{"compound": "one Cl atom replacing one O atom in amorphous In-Ga-Zn oxide (In:Ga:Zn atomic ratio 3:1:1)", "system": "charge -1, as a chloride ion, with two electrons trapped near it, with Cl bonded to In at 2.44 Å, In at 2.63 Å", "method": "r²SCAN", "remark": "a learned potential made the glass", "highest harmonic frequency from a partial Hessian of the defect atoms only [cm-1]": 284, "net atomic charge of that Cl from Bader analysis [e]": -0.64}
{"compound": "amorphous InGaZnO4", "system": "In atom (with a share of the trapped electrons; neighbours O at 2.15, 2.17, 2.27 and 2.35 Å; nearest metal Zn at 2.69 Å; 3.96 Å from the defect) at interstitial H (charge -1; as a hydroxyl; nearest metals Ga at 2.3 Å, Ga at 2.4 Å, Ga at 2.7 Å, Zn at 2.7 Å and Zn at 2.7 Å)", "method": "r2SCAN ΔSCF", "remark": "not checked against measurements; a learned potential made the glass; the structure isn't a minimum in HSE06; it may ionize in a larger cell; metals trap two of the electrons, and in HSE06 such forms are almost never as stable as charge +1; includes a lasting rearrangement of the glass; without the cell's charged background, about 0.2 eV higher per unit of positive charge", "In 3d core-level shift (CLS) from the mean In binding energy in the pristine film [eV]": -0.35}
{"compound": "*CH₃N(CH)CH₃ → *CH₃N(C)CH₃ + *H over Rh(111)", "method": "optB88-vdW//rev-vdW-DF2", "remark": "not checked against measurements", "ΔrE for separately adsorbed species [eV]": -0.50}
{"compound": "amorphous Al₂O₃ surface bearing 7.2 OH groups per nm²", "system": "reaction [C6H6N]* + MoOF4 → F* + [C6H6N]MoOF3 at a full inhibitor layer of aniline (bound by aniline + OH* → C6H6N* + H2O; 4.5 per nm²), less one molecule per cell,, 1.11 nm² periodic slab, gas held at 10 Pa", "method": "transition-state theory on HSE06-D3(BJ)//r2SCAN+rVV10", "remark": "not checked against measurements; from a constrained structure, not a true saddle; in the adsorbed product the ligand only bridges to the surface; its electronic state is in doubt; one patch of a glass that a learned potential made; the slab has a lower form; with estimated vibrations", "base-10 logarithm of the reverse rate coefficient in s⁻¹ at 400 °C": 11.5}
{"compound": "Au_ad on the S-terminated surface of free-standing monolayer WSSe (Janus 2H)", "method": "dielectric-dependent range-separated hybrid r2SCAN", "remark": "such values missed their lab check", "(1+/0) charge transition level above the VBM [eV]": 0.83, "(1+/0) charge transition level below the CBM [eV]": 1.93, "vacuum-aligned ε(+1/0) [eV]": -5.28, "(0/1-) charge transition level above the VBM [eV]": 2.48, "(0/1-) charge transition level below the CBM [eV]": 0.29, "vacuum-aligned ε(0/-1) [eV]": -3.64}
{"compound": "single W adatom on clean RuO₂(110)", "system": "any adsorbate–surface reaction included", "method": "GGA-PBEsol", "remark": "the same calculation in r2SCAN+rVV10 missed its lab check; it reacts with the surface, and a lower structure may well be missing; the slab's magnetism may be an artefact", "atomic binding energy to the surface, referenced to the atom in vacuum (positive if bound) [eV]": 10.17}
{"compound": "gas-phase reaction Co(Me-amd)2 → Co(Me-amd) + Me-amd", "system": "Me-amd: N,N'-dimethylacetamidinate", "method": "a collision-limit estimate on r2SCAN-D4//PBE0-D3(BJ) with Lindemann falloff", "remark": "not checked against measurements; a ground state's spin is unsure", "decadic logarithm of the maximum rate coefficient in s⁻¹ at 300 °C in 100 Pa of N₂": -15.4}
{"compound": "In-Ga-O in the amorphous phase (In:Ga at. ratio 1:1)", "system": "O atom (bonded to 1 In and 2 Ga; 3.48 Å from the defect) at an O vacancy (charge 0; the missing O was bonded to 1 In and 2 Ga; nearest metals Ga at 1.7 Å, Ga at 1.7 Å, In at 2.5 Å, In at 2.9 Å and Ga at 3.2 Å)", "method": "LAK on r2SCAN geometries", "remark": "such values missed their lab check; a learned potential made the glass", "¹⁷O quadrupolar coupling constant C_Q [MHz]": 3.71}